ordered Na1.5Li0.5Se in P-4m2 was studied in MACE-MPA-0 (machine-learned potential), where its K0 equals 27 GPa.

Mg2Cd2Zn2Te5Se in Pm was studied in PET-OMat-S (machine-learned potential), where its K0 equals 38 GPa.

In6NbSbTe4 in C2/m was studied in r2SCAN, where its K0 equals 34 GPa.

Within PBEsol, the tungsten vanadium carbide W3VC4 in Pmm2 is found to have a K0 of 376 GPa.

Within PBEsol, Lu2B3C in Imm2 is found to have a K0 of 207 GPa.

the Au-Ag-In compound AuAgIn in F-43m was studied in PET-OMat-S (machine-learned potential), where its K0 equals 62 GPa.

Within PET-OMat-S+D3(BJ) (machine-learned potential), the lithium magnesium antimonide LiMgSb in P63mc is found to have a K0 of 36 GPa.

the yttrium aluminum gallium nitride Y6AlGaN2 in Fm-3m was studied in HSE06, where its K0 equals 94 GPa.

Within HSE06, the Nb-Mo-Ru compound Nb3MoRu2 in P4/mmm is found to have a K0 of 251 GPa.

Pd3CuSn2 in P4/mmm was studied in HSE06, where its K0 equals 128 GPa.

the lanthanum aluminum selenide LaAlSe2 in Pmn21 was studied in PBEsol, where its K0 equals 63 GPa.

La2OTe2 in Ibam was studied in PBEsol, where its K0 equals 63 GPa.

Y2IrNiB2N2 in P-4m2 was studied in MACE-MPA-0 (machine-learned potential), where its K0 equals 189 GPa.

Within PBEsol, Y3ScAg4 in Im-3m is found to have a K0 of 79 GPa.

Within PET-OMat-S (machine-learned potential), ordered Rb1.5K0.5O in P-4m2 is found to have a K0 of 26 GPa.

Within MACE-MPA-0 (machine-learned potential), the magnesium bismuth oxide Mg4Bi2O in I4/mmm is found to have a K0 of 42 GPa.